DFT results

We ran PBEsol on BaSrTi2O6 (Pmm2) (SL with (m, n) = (1, 1)) and found that its electron effective mass is 0.62 mₑ.
When Ba2Sr2AgAuO4F2 (Cm) (2 + 2 superlattice) is calculated with PBEsol, the electron effective mass is 0.85 mₑ.
We ran TASK on KNaCu2Te2 (P-3m1) and found that its electron effective mass is 0.17 mₑ.
We ran r2SCAN+D4 on AlGaSe3 (Pmm2) (1 + 1 superlattice) and found that its electron effective mass is 0.22 mₑ.